α-cristobalite SiO2(101) with 4.9 Q³ silanols/nm², surface O atom (bonded to H and Si, and to Hf of the adsorbate; level with the adsorbate-free surface's top heavy atom) beside the adsorbed product of the step Hf-O-H* + Sn(NMe2)4 → Hf-O-Sn(NMe2)3* + HNMe2 (earlier: HfCl4 binds at O-H and loses Cl as HCl, then H2O replaces the grafted group's Cl with OH, releasing HCl (three times)), θ = 0.61 nm⁻² / PBEsol ΔSCF on r2SCAN+rVV10 geometries (remark: its lab check passed, but had no case like this; the product may have lower forms) / O 1s XPS binding energy referred to the vacuum level of the surface before adsorption and calibrated to a single measured peak: 539.32 eV / O 1s core-level shift with respect to the substrate line: 1.37 eV
bare NiSi(010), in the setting Pnma, whose b is the shortest axis, O atom (bonded to Si and 2 Ni of the surface) of reacted O3 (split into O (on Si) and 2 × O (on Ni and Si)), coverage 0.89 per nm² / r2SCAN ΔSCF on r2SCAN+rVV10 geometries (remark: its lab check passed, but had no case like this; the thin slab distorts; the surface is metastable, as it has a lower form; other products may be lower) / O 1s core-level binding energy relative to EF (calibrated against one experimental peak): 530.29 eV
bare monoclinic HfO2(-111), surface O atom (bonded to N of the adsorbate; 2.2 Å above the adsorbate-free surface's top heavy atom) beside reacted NF3 (split into NO (with O from the slab, with no bond to the surface) and 3 × F (on Hf)), coverage 0.76 per nm² / r2SCAN ΔSCF on r2SCAN+rVV10 geometries (remark: its lab check passed, but had no case like this; other products may be lower; less sure, as electrons probably drifted into a level that the hole pulls down) / O 1s XPS binding energy referred to the vacuum level of the surface before adsorption and calibrated to a single measured peak: 541.52 eV / O 1s core-level shift with respect to the substrate line: 6.04 eV / O 1s XPS shift due to final-state effects, measured from the substrate's own peak: 0.02 eV
hydroxylated α-Al2O3 (0001) facet with bridge-bonded OH at a surface concentration of 15.3/nm², surface O atom (bonded to 2 Al, and to Ti of the adsorbate; level with the adsorbate-free surface's top heavy atom) beside the adsorbed product of the step O-H* + Ti(OiPr)4 → O-Ti(OiPr)3* + iPrOH, θ = 0.73 nm⁻² / PBEsol ΔSCF on r2SCAN+rVV10 geometries (remark: its lab check passed, but had no case like this; the product may have lower forms) / O 1s XPS binding energy referred to the vacuum level of the surface before adsorption and calibrated to a single measured peak: 533.68 eV / O 1s core-level shift with respect to the substrate line: -0.66 eV
bare monoclinic ZrO2(-111), surface O atom (bonded to 2 Zr, and to C of the adsorbate; 0.1 Å above the adsorbate-free surface's top heavy atom) beside intact adsorbed hexafluoroacetylacetone (enol), coverage 0.75 per nm² / HSE06 ΔSCF on r2SCAN+rVV10 geometries (remark: its lab check passed, but had no case like this; at best metastable, as a reacted form is lower) / O 1s XPS binding energy referred to the vacuum level of the surface before adsorption and calibrated to a single measured peak: 536.62 eV / O 1s core-level shift with respect to the substrate line: 1.44 eV
Ir(111)-(2×2) with 0.25 ML of O in fcc sites, O atom (bonded to C and Mo) of intact adsorbed Mo(CO)6, θ = 0.98 nm⁻² / RPBE ΔSCF on r2SCAN+rVV10 geometries (remark: its lab check passed, but had no case like this; partly dissociated, with a bond stretched by over 18%; at best metastable, as a reacted form is lower; a bond of the surface opens) / O 1s core-level binding energy relative to EF (calibrated against one experimental peak): 532.55 eV
bare, distorted (100) surface of cubic TaN, O atom (bonded to C, and to Ta of the surface; accepting an H bond from O) of intact adsorbed acetylacetone (enol), θ = 0.65 nm⁻² / r2SCAN ΔSCF on r2SCAN+rVV10 geometries (remark: its lab check passed, but had no case like this; the thin slab distorts; the surface is metastable, as it has a lower form; the slab is probably too thin, so it may be 0.4 eV off; at best metastable, as a reacted form is lower) / O 1s core-level binding energy relative to EF (calibrated against one experimental peak): 531.80 eV
hydroxylated anatase TiO2(001) at a terminal OH coverage of 4.7 nm⁻², O atom (in C9H21O6Ti; bonded to 2 O) of the adsorbed product of the step O-Ti(OiPr)3* + O3 → O-Ti(OiPr)2(OCMe2-OOOH)* (earlier: Ti(OiPr)4 binds at O-H and loses OiPr as iPrOH), θ = 0.78 nm⁻² / HSE06 ΔSCF on r2SCAN+rVV10 geometries (remark: its lab check passed, but had no case like this; the real surface's full reconstruction is left out; the product may have lower forms; less sure, as electrons probably drifted into a level that the hole pulls down) / O 1s XPS binding energy referred to the vacuum level of the surface before adsorption and calibrated to a single measured peak: 539.98 eV / O 1s core-level shift with respect to the substrate line: 4.22 eV
a-InGaZnO4 with OH coverage of 6.9 nm⁻², surface O atom (bonded to H and Ga, and to Zr of the adsorbate; 0.9 Å below the adsorbate-free surface's top heavy atom) beside intact adsorbed Zr(NMe2)4, θ = 0.86 nm⁻² / HSE06 ΔSCF on r2SCAN+rVV10 geometries (remark: its lab check passed, but had no case like this; one small patch, and a learned potential made the glass; the surface is metastable, as it has a lower form; at best metastable, as a reacted form is lower) / O 1s XPS binding energy referred to the vacuum level of the surface before adsorption and calibrated to a single measured peak: 536.22 eV / O 1s core-level shift with respect to the substrate line: 1.68 eV
(0001) face of wurtzite-structure ZnO after hydroxylation, carrying 5.6 OH bridges per nm², surface O atom (bonded to H and 2 Zn; donating an H bond to O; 0.2 Å above the adsorbate-free surface's top heavy atom; one of 2 alike) beside the adsorbed product of the step O-ZnEt* + H2O → O-Zn(OH)* + C2H6 (earlier: ZnEt2 binds at O-H and loses Et as C2H6), θ = 0.92 nm⁻² / HSE06 ΔSCF on r2SCAN+rVV10 geometries (remark: its lab check passed, but had no case like this; the slab has an unscreened polarization field; the slab's own field lowers the top's lines by roughly 0.2 eV against the substrate's; the product may have lower forms) / O 1s XPS binding energy referred to the vacuum level of the surface before adsorption and calibrated to a single measured peak: 533.90 eV / O 1s core-level shift with respect to the substrate line: 0.78 eV
(2×1)-reconstructed Si(100) surface with one Si–OH and one Si–H per dimer, all Si–OH on the same side of the row, surface O atom (bonded to Si, and to Hf of the adsorbate; 0.2 Å above the adsorbate-free surface's top heavy atom) beside reacted Hf(NEtMe)4 (turned into C12H33HfN4 (with H from the slab, on O)), θ = 0.42 nm⁻² / r2SCAN ΔSCF on r2SCAN+rVV10 geometries (remark: its lab check passed, but had no case like this; other products may be lower) / O 1s XPS binding energy referred to the vacuum level of the surface before adsorption and calibrated to a single measured peak: 534.66 eV
bare Cu(111) slab, O atom (bonded to H and O) of intact adsorbed H2O2, θ = 1.14 nm⁻² / RPBE ΔSCF on r2SCAN+rVV10 geometries (remark: at best metastable, as a reacted form is lower) / O 1s core-level binding energy relative to EF (calibrated against one experimental peak): 531.96 eV
bare TiN(100), O atom (bonded to C, and to Ti of the surface; O-C 1.23 Å, O-surface Ti 2.11 Å) of intact adsorbed Mo(CO)6, coverage 0.86 per nm² / r2SCAN ΔSCF on r2SCAN+rVV10 geometries (remark: its lab check passed, but had no case like this) / O 1s core-level binding energy relative to EF (calibrated against one experimental peak): 531.80 eV
bare Mo(110), O atom (bonded to C, and to 2 Mo of the surface; one of 2 alike) of intact adsorbed CO2, coverage 0.89 per nm² / RPBE ΔSCF on r2SCAN+rVV10 geometries (remark: at best metastable, as a reacted form is lower) / O 1s core-level binding energy relative to EF (calibrated against one experimental peak): 531.05 eV
gaseous triethoxoaluminium (Al(OEt)3), O atom (bonded to C and Al; one of 3 alike), free molecule / RPBE ΔSCF on r2SCAN+rVV10 geometries (remark: its lab check passed, but lacked some of these elements) / O 1s BE (vs. E_vac, one-point calibration to experiment): 537.10 eV / O 1s binding energy shift relative to O bonded to 2 H in gas-phase H2O: -2.80 eV
hydroxylated rutile SnO2(110), with 4.7 terminal OH and 4.7 bridging OH per nm², surface O atom (bonded to H and Sn, and to Hf of the adsorbate; 0.1 Å above the adsorbate-free surface's top heavy atom) beside the adsorbed product of the step O-H* + HfCl4 → O-HfCl3* + HCl, θ = 0.78 nm⁻² / HSE06 ΔSCF on r2SCAN+rVV10 geometries (remark: its lab check passed, but had no case like this; the product may have lower forms) / O 1s XPS binding energy referred to the vacuum level of the surface before adsorption and calibrated to a single measured peak: 537.43 eV / O 1s core-level shift with respect to the substrate line: 1.40 eV
CoSi2(111) (bare, Si-Co-Si termination), O atom (in CO; bonded to C) of reacted Co(CO)3(NO) (split into C2CoNO3 (on Co and Si) and CO (on Co)), θ = 0.91 nm⁻² / RPBE ΔSCF on r2SCAN+rVV10 geometries (remark: its lab check passed, but had no case like this; other products may be lower) / O 1s core-level binding energy relative to EF (calibrated against one experimental peak): 531.93 eV
TiN(111)/Hf0.5Zr0.5O2 (orthorhombic)/TiN(111) + 5.6 O/nm², added O atom (bonded to 4 Ti at 1.91 to 2.00 Å; 2.6 Å into the electrode from the electrode's outer plane that the polarization points towards) at interstitial O (2.6 Å into the electrode from the electrode's outer plane that the polarization points towards) in a stack / r2SCAN ΔSCF (remark: atoms' shifts narrowly missed their lab check; one small model of the interface; the oxide has a head-to-head domain wall) / O 1s core-level binding energy referenced to EF and calibrated against one experimental peak: 530.21 eV